Relaxed structures from a DFT study of interstitial C near the interface of SiO2 on 4H-SiC(1-100)

They can include metastable forms and reference structures, such as a clean host or a free molecule. Learned potentials proposed many of the starting structures, and made any amorphous part.

A periodic cell (C81H4O69Si112, charge -1, net moment 1 μB), relaxed in r2SCAN:
266
Lattice="12.3112 0 0 0 10.0772 0 -0.1149 0.7693 25.09" pbc="T T T"
Si 4.561 5.293 0.161
C 4.653 7.209 0.151
H 3.087 10.069 0.189
Si 7.714 5.205 0.327
Si 1.507 5.342 0.315
Si 10.743 5.364 0.293
C 7.802 7.103 0.282
C 1.543 7.229 0.26
C 10.797 7.153 0.646
Si 0.007 2.714 1.144
Si 6.135 2.724 1.138
Si 3.06 2.825 1.145
C 6.093 4.599 1.075
C 12.287 4.61 1.1
Si 3.112 7.8 1.132
Si 6.212 7.796 1.06
Si 9.25 2.751 1.239
C 9.264 4.598 1.198
C 3.064 4.714 1.192
Si 0.042 7.846 1.218
Si 9.231 7.831 1.238
C 3.091 9.672 1.214
C 6.202 9.688 1.178
C 9.228 9.711 1.235
C 12.302 9.708 1.229
Si 4.638 0.241 2.034
C 1.556 2.149 2.043
C 4.589 2.137 2.02
Si 7.699 0.242 2.107
Si 10.773 0.237 2.119
Si 1.551 0.255 2.06
C 7.677 2.139 2.075
C 10.796 2.127 2.095
Si -0.004 5.257 2.925
Si 6.141 5.253 2.884
Si 9.248 5.266 2.949
C 3.104 7.179 2.931
C 6.186 7.153 2.874
Si 3.085 5.291 2.951
C 0.04 7.156 2.983
C 9.246 7.161 3.009
Si 4.611 2.749 3.808
Si 1.548 2.754 3.825
Si 7.692 2.753 3.834
Si 10.789 2.751 3.849
C 1.54 4.641 3.836
C 4.619 4.638 3.825
C 7.687 4.637 3.815
C 10.784 4.638 3.85
Si 1.57 7.791 3.845
Si 4.649 7.79 3.796
Si 7.699 7.776 3.834
C 1.55 9.681 3.841
C 4.637 9.68 3.823
Si 10.794 7.776 3.858
C 7.703 9.668 3.867
C 10.784 9.666 3.877
Si 0.015 0.226 4.737
Si 3.093 0.225 4.712
Si 6.164 0.227 4.722
Si 9.243 0.222 4.744
C 0.014 2.123 4.731
C 3.083 2.121 4.712
C 6.153 2.121 4.706
C 9.241 2.121 4.73
Si 1.54 5.264 5.618
Si 4.626 5.262 5.595
Si 7.696 5.263 5.595
Si 10.784 5.264 5.616
C 1.558 7.159 5.631
C 4.636 7.159 5.591
C 7.701 7.155 5.615
C 10.791 7.154 5.637
Si 0.005 2.742 6.499
Si 3.081 2.74 6.481
Si 6.163 2.739 6.471
Si 9.245 2.741 6.502
C 0 4.631 6.52
C 3.087 4.63 6.505
C 6.158 4.626 6.482
C 9.242 4.63 6.498
Si 0.012 7.777 6.519
Si 3.101 7.776 6.5
Si 6.17 7.778 6.49
Si 9.245 7.777 6.503
C 0.01 9.665 6.514
C 3.088 9.665 6.496
C 6.169 9.667 6.497
C 9.249 9.666 6.517
C 4.626 2.11 7.344
C 1.537 2.11 7.375
C 7.7 2.112 7.372
C 10.786 2.12 7.411
Si 1.547 10.293 7.385
Si 4.63 10.292 7.366
Si 7.708 10.295 7.384
Si 10.786 10.297 7.404
Si 6.16 5.253 8.249
Si -0.011 5.254 8.299
Si 3.091 5.25 8.29
Si 9.242 5.256 8.277
C 0.002 7.147 8.308
C 3.099 7.145 8.291
C 6.179 7.145 8.262
C 9.245 7.149 8.283
Si 1.526 2.722 9.141
Si 4.631 2.731 9.096
Si 7.698 2.734 9.141
C 7.691 4.621 9.122
C 4.638 9.642 9.133
Si 10.785 2.738 9.199
C 1.53 4.612 9.163
C 4.645 4.619 9.182
C 10.76 4.629 9.228
Si 1.55 7.768 9.174
Si 4.659 7.758 9.158
Si 7.71 7.773 9.165
Si 10.766 7.772 9.194
C 1.54 9.654 9.165
C 7.715 9.66 9.161
C 10.786 9.662 9.183
C 3.092 2.073 9.933
C 6.144 2.095 9.985
C 9.23 2.106 10.044
Si 3.103 10.252 10.01
Si 6.165 10.287 10.014
C 0.021 2.113 10.115
Si 0.008 10.286 10.082
Si 9.25 10.298 10.06
Si 1.525 5.251 10.926
Si 7.679 5.254 10.872
C 4.701 7.132 10.944
C 7.714 7.153 10.95
Si 4.683 5.239 10.996
Si 10.749 5.274 11.035
C 1.553 7.142 10.958
C 10.744 7.166 11.001
Si 3.075 2.718 11.634
Si 6.099 2.694 11.742
Si 9.241 2.704 11.822
C 3.072 4.606 11.763
C 9.149 4.582 11.814
Si 3.148 7.718 11.787
Si -0.005 7.764 11.834
Si 6.209 7.816 11.846
C 3.118 9.589 11.781
C 6.171 9.692 11.785
C 9.252 9.71 11.848
Si 0.019 2.762 11.928
C 6.236 4.568 11.887
C -0.002 4.652 11.915
Si 9.212 7.834 11.88
C 0.007 9.632 11.87
C 4.546 2.107 12.629
Si 1.598 10.228 12.648
C 1.643 2.057 12.656
C 7.635 2.128 12.662
C 10.772 2.096 12.727
Si 4.62 10.292 12.668
Si 7.683 10.337 12.699
Si 10.799 10.3 12.789
O 8.711 4.957 13.19
O 3.33 6.951 13.246
O 12.221 7.07 13.329
Si 3.03 5.36 13.465
O 6.425 7.487 13.471
O 9.021 7.566 13.509
Si 7.165 4.463 13.568
Si 0.116 5.467 13.604
H 10.717 2.481 13.754
O 7.332 2.845 13.915
O 2.14 2.512 13.969
O 1.74 9.618 14.129
H 4.638 9.823 14.07
Si 3.78 2.785 14.167
O 1.601 5.279 14.198
O 7.649 9.708 14.21
Si 7.702 8.075 14.345
O 10.872 9.809 14.349
O 4.018 4.416 14.355
O 11.455 4.86 14.734
O 6.623 5.103 14.92
O 4.183 2.115 15.554
Si 1.8 8.982 15.599
O 2.849 7.751 15.765
O 7.704 7.752 15.926
O 0.296 8.473 15.924
Si 11.245 9.356 15.865
Si 11.313 4.565 16.322
Si 6.081 5.16 16.448
O 5.095 6.449 16.544
O 10.036 8.567 16.543
O 2.302 10.203 16.54
O 10.945 3.01 16.592
O 11.552 0.551 16.783
O 10.06 5.439 16.802
Si 3.973 7.533 16.928
Si 4.123 2.852 16.999
O 5.402 3.814 17.04
O 0.38 4.869 17.147
O 2.868 3.852 17.198
Si 8.612 8.241 17.224
O 7.393 5.217 17.338
O 4.538 9.047 17.266
Si 11.648 1.919 17.572
Si 3.419 10.181 17.716
O 0.866 2.377 17.821
Si 1.433 3.892 17.928
Si 8.869 5.443 17.895
O 4.056 1.571 18.004
O 7.946 9.53 17.958
O 8.802 7.03 18.303
O 3.18 7.063 18.263
O 9.156 4.18 18.886
O 10.985 1.807 19.031
O 2.643 9.592 19.014
O 7.872 1.692 19.515
O 1.611 4.306 19.472
Si 2.962 8.075 19.523
Si 7.929 10.104 19.502
Si 8.506 3.154 20.013
O 9.29 9.538 20.133
O 4.335 8.219 20.3
O 6.682 9.412 20.304
O 1.793 7.472 20.4
O 11.532 8.056 20.443
O 6.391 6.69 20.481
Si 11.105 1.974 20.653
O 7.421 4.153 20.703
Si 5.812 8.156 20.89
O 9.705 2.727 21.036
Si 1.021 4.232 20.985
O 0.032 2.941 21.09
Si 10.484 9.119 21.144
Si 0.408 7.237 21.183
O 0.214 5.621 21.25
Si 7.341 5.671 21.336
O 11.262 10.578 21.312
O 8.761 6.449 21.492
O 2.308 4.044 22.002
O 5.559 8.257 22.494
O 9.956 8.405 22.465
O 0.589 7.901 22.646
O 6.732 5.536 22.837
Si 9.118 7.021 23.062
O 2.983 8.938 23.098
Si 2.716 4.5 23.507
H 8.44 4.597 23.601
Si 4.541 8.889 23.579
C 7.908 5.546 23.689
Si 1.451 8.802 23.652
O 0.83 10.327 23.71
O 5.048 10.455 23.712
O 4.062 5.418 23.758
O 10.455 6.207 23.768
O 7.697 0.91 23.889
O 1.466 5.458 23.914
O 10.545 0.828 23.955
O 8.193 8.185 24.035
Si 6.212 1.12 24.562
Si 12.038 1.061 24.589
Si 9.118 1.197 24.641
O 2.858 3.27 24.599
O -0.064 2.688 24.766
O 5.984 2.733 24.756
O 9.161 2.825 24.848

A periodic cell (C81H4O69Si112, charge +2), relaxed in HSE06:
266
Lattice="12.3112 0 0 0 10.0772 0 -0.1149 0.7693 25.09" pbc="T T T"
Si 7.69 5.167 0.154
Si 4.516 5.328 0.172
C 7.859 7.031 0.168
C 1.51 7.223 0.248
C 4.62 7.225 0.171
H 3.041 10.06 0.172
Si 1.449 5.393 0.396
C 11.99 4.562 0.7
C 10.745 6.741 0.84
C 10.666 5.377 0.897
C 6.094 4.599 1.018
Si 6.215 7.797 1.02
Si 12.213 2.643 1.128
Si 6.108 2.713 1.121
Si 3.003 2.805 1.133
C 9.318 4.625 1.121
Si 9.236 2.734 1.214
C 2.985 4.703 1.182
Si 12.29 7.725 1.23
Si 3.085 7.813 1.153
C 9.21 9.621 1.203
C 12.218 9.601 1.211
C 3.041 9.676 1.201
C 6.184 9.683 1.159
Si 9.215 7.714 1.266
Si 1.485 0.216 2.047
Si 4.604 0.232 2.025
C 1.477 2.149 2.008
C 4.546 2.136 1.982
C 7.661 2.135 2.043
Si 7.682 0.212 2.097
Si 10.719 0.177 2.122
C 10.74 2.079 2.093
C 6.171 7.148 2.83
Si 6.121 5.25 2.862
C 3.062 7.177 2.925
Si 3.048 5.298 2.96
Si 9.175 5.259 2.951
C 9.183 7.141 3.033
C 0.015 7.157 3.02
Si 12.26 5.339 3.183
Si 1.496 2.723 3.82
Si 4.572 2.742 3.79
Si 7.655 2.733 3.824
C 1.502 4.623 3.823
C 4.585 4.634 3.783
C 7.641 4.619 3.796
C 10.725 4.608 3.825
Si 4.625 7.787 3.784
C 1.505 9.682 3.827
C 4.6 9.675 3.8
Si 10.743 2.709 3.855
Si 1.556 7.804 3.876
Si 7.647 7.774 3.853
Si 10.728 7.777 3.89
C 7.666 9.663 3.853
C 10.739 9.652 3.877
Si 3.058 0.221 4.707
Si 6.124 0.222 4.718
Si 12.283 0.212 4.747
C 3.04 2.118 4.681
C 6.11 2.113 4.675
C 9.197 2.109 4.716
C 12.281 2.109 4.717
Si 9.197 0.212 4.754
Si 4.591 5.259 5.581
Si 7.649 5.257 5.594
Si 10.73 5.257 5.647
C 7.655 7.146 5.611
C 10.748 7.141 5.636
C 1.522 7.153 5.631
C 4.603 7.154 5.564
Si 1.506 5.266 5.654
Si 3.04 2.729 6.472
Si 6.121 2.73 6.458
Si 9.202 2.727 6.502
Si 12.274 2.729 6.501
C 3.054 4.621 6.482
C 6.114 4.617 6.457
C 9.194 4.617 6.48
C 12.268 4.622 6.504
Si -0.029 7.773 6.531
Si 3.072 7.773 6.502
Si 6.127 7.774 6.493
Si 9.197 7.771 6.514
C -0.031 9.657 6.505
C 3.048 9.661 6.476
C 6.128 9.661 6.479
C 9.209 9.658 6.51
C 4.584 2.103 7.316
C 7.657 2.103 7.347
C 1.497 2.104 7.353
C 10.745 2.112 7.394
Si 1.508 10.287 7.386
Si 4.589 10.286 7.363
Si 7.665 10.288 7.382
Si 10.746 10.29 7.409
Si 6.115 5.247 8.238
C 6.137 7.138 8.248
Si 3.052 5.247 8.29
Si 12.258 5.25 8.302
Si 9.201 5.251 8.276
C 3.063 7.14 8.274
C 9.205 7.142 8.274
C 12.271 7.14 8.296
Si 1.484 2.716 9.132
Si 4.589 2.724 9.08
Si 7.657 2.727 9.125
C 1.487 4.607 9.145
C 7.649 4.614 9.09
C 4.593 9.636 9.118
C 7.676 9.653 9.144
Si 10.747 2.732 9.193
C 4.603 4.613 9.16
C 10.721 4.624 9.208
Si 1.512 7.764 9.165
Si 4.62 7.752 9.156
Si 7.668 7.768 9.162
Si 10.725 7.769 9.196
C 1.499 9.649 9.154
C 10.752 9.657 9.176
C 3.05 2.064 9.903
C 6.104 2.087 9.95
C 9.19 2.097 10.015
Si 3.059 10.245 10.011
Si 6.125 10.282 9.998
C -0.019 2.114 10.101
Si -0.028 10.287 10.089
Si 9.211 10.292 10.052
Si 7.641 5.25 10.845
Si 1.477 5.25 10.921
C 1.513 7.14 10.932
C 4.662 7.128 10.932
C 7.675 7.148 10.935
Si 4.643 5.235 10.983
Si 10.709 5.272 11.023
C 10.704 7.165 10.991
Si 3.031 2.714 11.605
Si 6.062 2.688 11.708
C 3.028 4.6 11.736
Si 9.204 2.697 11.793
C 6.201 4.561 11.845
C 9.112 4.576 11.779
Si 3.106 7.709 11.776
Si -0.038 7.773 11.812
Si 6.172 7.819 11.837
C 3.072 9.582 11.783
C 6.134 9.692 11.758
C 9.216 9.71 11.835
Si -0.019 2.764 11.923
C -0.053 4.659 11.918
Si 9.168 7.834 11.875
C -0.025 9.638 11.879
C 1.609 2.063 12.642
C 4.508 2.105 12.58
C 7.598 2.131 12.628
Si 4.587 10.293 12.646
C 10.731 2.096 12.71
Si 1.566 10.236 12.677
Si 7.643 10.342 12.674
Si 10.757 10.301 12.795
O 8.685 4.956 13.129
O 3.272 6.931 13.221
O 12.217 7.103 13.305
Si 2.975 5.343 13.446
Si 7.147 4.455 13.511
O 6.386 7.514 13.46
O 8.97 7.576 13.5
Si 0.065 5.51 13.611
H 10.663 2.49 13.733
O 2.113 2.536 13.922
O 7.307 2.844 13.862
H 4.624 9.838 14.049
Si 3.753 2.786 14.116
O 1.548 5.257 14.183
O 1.729 9.72 14.198
O 7.607 9.731 14.185
O 3.985 4.41 14.318
Si 7.659 8.105 14.336
O 10.814 9.822 14.363
O 6.622 5.118 14.847
O 11.365 5.065 14.789
O 4.181 2.08 15.478
Si 1.768 8.999 15.637
O 2.813 7.754 15.724
O 7.674 7.816 15.929
O 0.253 8.497 15.925
Si 11.2 9.377 15.879
Si 11.316 4.635 16.345
O 11.032 3.043 16.432
Si 6.091 5.153 16.367
O 5.091 6.425 16.446
O 9.995 8.618 16.614
O 2.275 10.108 16.715
O 11.537 0.571 16.798
Si 4 7.535 16.812
Si 4.18 2.828 16.911
O 5.451 3.792 16.955
O 2.923 3.828 17.094
O 0.427 4.906 17.107
O 10.104 5.355 17.105
O 4.617 9.034 17.112
O 7.407 5.234 17.249
Si 8.548 8.284 17.246
Si 11.68 1.989 17.467
Si 3.56 10.152 17.704
O 0.894 2.419 17.79
Si 1.502 3.918 17.816
O 4.156 1.566 17.932
Si 8.775 5.457 18.013
O 7.869 9.559 18.032
O 3.271 7.09 18.196
O 8.694 7.067 18.342
O 10.964 2.042 18.916
O 8.814 4.286 19.164
O 3.103 9.585 19.16
O 1.766 4.396 19.35
Si 3.311 8.018 19.514
Si 8.015 10.088 19.576
O 7.861 1.666 19.805
O 9.538 9.652 19.911
O 4.744 7.837 20.195
Si 8.486 3.145 20.298
O 11.799 8.172 20.298
Si 11.226 2.122 20.504
O 2.119 7.514 20.456
O 7.01 9.187 20.527
Si 1.149 4.332 20.816
Si 10.77 9.313 20.865
O 0.132 3.096 20.956
O 9.855 2.749 21.092
Si 0.658 7.347 21.052
Si 6.05 7.989 21.094
O 11.549 10.72 21.094
O 0.375 5.734 21.172
O 6.649 6.484 21.238
O 7.614 4.003 21.409
O 2.345 4.134 21.949
O 9.052 6.283 21.941
Si 7.633 5.497 22.055
O 10.151 8.726 22.237
O 0.702 7.922 22.563
O 5.553 8.306 22.605
Si 9.605 7.413 22.951
H 11.426 4.137 23.096
O 2.979 8.999 23.129
Si 2.701 4.506 23.454
O 10.955 6.612 23.474
Si 1.458 8.826 23.635
Si 4.514 8.95 23.624
O 7.394 5.426 23.69
O 3.938 5.518 23.748
O 0.786 10.307 23.7
O 4.99 10.513 23.737
Si 11.807 5.321 23.839
O 10.498 0.78 23.921
O 7.666 0.864 23.888
O 1.274 5.437 23.892
O 8.433 8.044 23.956
Si 11.974 0.982 24.583
Si 6.191 1.136 24.556
Si 9.085 1.167 24.626
O 2.776 3.322 24.561
O 5.974 2.745 24.732
O -0.101 2.596 24.775
O 9.143 2.798 24.826

A periodic cell (C81H4O69Si112, charge +1, net moment 1 μB), relaxed in HSE06:
266
Lattice="12.3112 0 0 0 10.0772 0 -0.1149 0.7693 25.09" pbc="T T T"
Si 4.533 5.286 0.2
C 7.818 7.03 0.234
C 4.648 7.196 0.162
H 3.079 10.054 0.197
Si 1.498 5.332 0.321
C 1.537 7.218 0.271
Si 10.691 5.343 0.354
Si 7.689 5.159 0.457
C 10.794 7.141 0.633
Si 3.046 2.807 1.148
C 6.067 4.568 1.116
C 12.258 4.593 1.082
Si 6.199 7.774 1.069
Si -0.004 2.692 1.154
Si 6.118 2.681 1.188
C 9.237 4.557 1.243
C 3.046 4.7 1.205
Si 0.046 7.837 1.232
Si 3.101 7.788 1.155
C 3.08 9.656 1.22
C 6.203 9.664 1.185
C 9.216 9.694 1.242
C 12.29 9.694 1.237
Si 9.239 2.705 1.294
Si 9.23 7.818 1.25
C 1.544 2.136 2.043
C 4.571 2.111 2.026
Si 1.542 0.241 2.075
Si 4.623 0.214 2.053
Si 7.688 0.217 2.135
Si 10.769 0.214 2.141
C 7.664 2.112 2.103
C 10.789 2.103 2.107
Si 6.122 5.235 2.937
Si 12.292 5.243 2.936
C 6.182 7.132 2.87
C 3.092 7.162 2.938
Si 9.229 5.243 3.002
Si 3.066 5.276 2.969
C 0.022 7.139 2.98
C 9.226 7.139 2.998
Si 1.535 2.737 3.833
Si 4.595 2.728 3.825
C 1.521 4.625 3.833
C 4.599 4.619 3.834
C 7.67 4.617 3.837
Si 4.635 7.774 3.809
C 1.537 9.666 3.843
C 4.628 9.661 3.827
Si 7.679 2.73 3.867
Si 10.779 2.73 3.869
C 10.773 4.62 3.854
Si 1.557 7.777 3.857
Si 7.685 7.761 3.852
Si 10.782 7.761 3.869
C 7.693 9.648 3.877
C 10.771 9.647 3.884
Si 0.005 0.21 4.749
Si 3.079 0.209 4.723
Si 6.151 0.21 4.737
C 0.003 2.106 4.731
C 3.067 2.105 4.711
C 6.137 2.103 4.711
C 9.231 2.104 4.736
Si 9.233 0.206 4.76
Si 4.61 5.248 5.611
Si 7.683 5.249 5.621
Si 1.524 5.251 5.626
Si 10.773 5.25 5.631
C 1.544 7.145 5.628
C 4.628 7.144 5.589
C 7.691 7.139 5.617
C 10.776 7.139 5.633
Si -0.007 2.728 6.506
Si 3.067 2.726 6.487
Si 6.149 2.725 6.482
Si 9.236 2.727 6.514
C -0.013 4.617 6.518
C 3.071 4.617 6.502
C 6.143 4.612 6.484
C 9.232 4.617 6.499
Si -0.001 7.765 6.524
Si 3.089 7.763 6.504
Si 6.158 7.766 6.498
Si 9.234 7.765 6.513
C -0.002 9.652 6.513
C 3.077 9.652 6.493
C 6.158 9.653 6.498
C 9.238 9.653 6.52
C 4.612 2.098 7.338
C 1.525 2.098 7.368
C 7.689 2.1 7.367
C 10.776 2.108 7.408
Si 1.535 10.281 7.389
Si 4.617 10.281 7.37
Si 7.697 10.284 7.39
Si 10.777 10.286 7.41
Si -0.023 5.245 8.301
Si 3.078 5.241 8.293
Si 6.147 5.244 8.254
Si 9.233 5.247 8.282
C -0.011 7.137 8.302
C 3.089 7.135 8.284
C 6.17 7.134 8.258
C 9.235 7.139 8.281
Si 1.514 2.714 9.137
Si 4.619 2.723 9.092
Si 7.688 2.726 9.138
C 7.68 4.613 9.112
C 4.627 9.633 9.126
Si 10.776 2.73 9.199
C 1.518 4.603 9.154
C 4.632 4.611 9.175
C 10.75 4.621 9.222
Si 4.649 7.75 9.156
Si 1.54 7.76 9.168
Si 7.7 7.766 9.165
Si 10.755 7.765 9.195
C 1.529 9.645 9.159
C 7.706 9.652 9.156
C 10.777 9.654 9.179
C 3.08 2.063 9.916
C 6.134 2.087 9.97
C 9.22 2.099 10.032
Si 3.091 10.245 10.004
Si 6.155 10.281 10.005
C 0.012 2.107 10.106
Si -0.002 10.281 10.08
Si 9.241 10.293 10.056
Si 1.513 5.247 10.917
Si 7.671 5.25 10.861
C 1.543 7.137 10.943
C 4.694 7.128 10.936
C 7.705 7.149 10.943
Si 4.674 5.235 10.987
Si 10.737 5.269 11.029
C 10.733 7.162 10.994
Si 3.064 2.714 11.615
Si 6.091 2.69 11.725
C 3.062 4.602 11.744
Si 9.232 2.702 11.808
C 9.139 4.581 11.806
Si 3.139 7.712 11.775
Si -0.013 7.763 11.819
Si 6.202 7.819 11.839
C 3.108 9.584 11.77
C 6.163 9.693 11.771
C 9.244 9.711 11.841
Si 0.014 2.759 11.917
C 6.228 4.564 11.867
C -0.013 4.651 11.904
Si 9.201 7.835 11.873
C -0.002 9.631 11.865
C 1.639 2.06 12.646
C 4.537 2.106 12.602
Si 1.592 10.232 12.637
Si 4.611 10.294 12.649
C 7.626 2.135 12.65
C 10.765 2.098 12.711
Si 7.673 10.345 12.682
Si 10.791 10.305 12.782
O 8.703 4.958 13.159
O 3.318 6.943 13.228
O 12.223 7.076 13.312
Si 3.019 5.355 13.444
Si 7.161 4.461 13.538
O 6.419 7.506 13.465
O 9.007 7.576 13.502
Si 0.115 5.478 13.585
H 10.707 2.485 13.736
O 2.138 2.518 13.936
O 7.329 2.849 13.886
Si 3.774 2.791 14.134
O 1.739 9.642 14.125
H 4.635 9.834 14.053
O 1.594 5.273 14.179
O 7.639 9.727 14.194
O 4.013 4.416 14.329
Si 7.694 8.101 14.329
O 10.863 9.835 14.352
O 11.449 4.91 14.734
O 6.622 5.115 14.885
O 4.192 2.124 15.52
Si 1.798 9.006 15.588
O 2.84 7.771 15.752
O 7.71 7.804 15.923
O 0.293 8.514 15.929
Si 11.245 9.395 15.863
Si 11.34 4.608 16.312
Si 6.08 5.176 16.403
O 5.094 6.46 16.527
O 2.308 10.214 16.543
O 10.97 3.054 16.569
O 10.045 8.614 16.572
O 11.548 0.587 16.793
O 10.093 5.465 16.844
Si 3.977 7.553 16.891
Si 4.15 2.866 16.956
O 5.426 3.829 17.013
O 0.406 4.902 17.139
O 2.896 3.864 17.159
Si 8.612 8.283 17.213
O 4.556 9.061 17.229
O 7.398 5.248 17.294
Si 11.674 1.969 17.54
Si 3.456 10.209 17.679
O 0.885 2.419 17.822
Si 1.473 3.926 17.893
Si 8.857 5.485 17.864
O 4.1 1.592 17.967
O 7.964 9.562 17.999
O 3.193 7.103 18.245
O 8.779 7.064 18.301
O 9.087 4.262 18.931
O 10.996 1.912 19.007
O 2.722 9.645 19.017
O 1.694 4.359 19.434
Si 3.04 8.129 19.489
Si 7.989 10.142 19.522
O 7.912 1.729 19.58
Si 8.566 3.178 20.038
O 9.378 9.602 20.136
O 4.453 8.232 20.214
O 11.629 8.126 20.43
O 6.8 9.427 20.397
O 1.916 7.566 20.455
Si 11.192 2.089 20.607
O 6.471 6.717 20.6
O 7.522 4.167 20.876
Si 1.116 4.303 20.939
Si 5.857 8.214 20.922
O 9.784 2.798 21.045
O 0.102 3.041 21.059
Si 10.643 9.261 21.058
O 0.297 5.69 21.203
Si 0.514 7.296 21.164
Si 7.427 5.696 21.35
O 11.395 10.69 21.258
O 8.777 6.477 21.736
O 2.376 4.104 21.985
O 5.534 8.261 22.508
O 10.12 8.602 22.453
O 0.595 7.903 22.659
O 6.775 5.57 22.955
Si 9.318 7.344 23.025
O 2.975 8.959 23.124
H 8.206 4.272 23.539
Si 2.739 4.507 23.512
Si 4.524 8.899 23.603
Si 1.449 8.808 23.676
O 0.807 10.318 23.723
O 5.055 10.455 23.726
C 7.541 5.098 23.823
O 4.107 5.401 23.784
O 10.137 6.171 23.835
O 7.703 0.878 23.906
O 1.493 5.468 23.916
O 8.088 7.985 23.922
O 10.529 0.843 23.969
Si 6.218 1.106 24.582
Si 12.029 1.058 24.606
O 2.861 3.274 24.596
Si 9.112 1.205 24.667
O -0.08 2.68 24.773
O 6.027 2.734 24.771
O 9.12 2.837 24.867
